molybdenum dichloride dioxide (MoO2Cl2) in Cc
functional: HSE06 hybrid DFT
calculated band gap: 3.1 eV

CsYHgBr6 in P312
functional: GGA-PBEsol
calculated band gap: 2.2 eV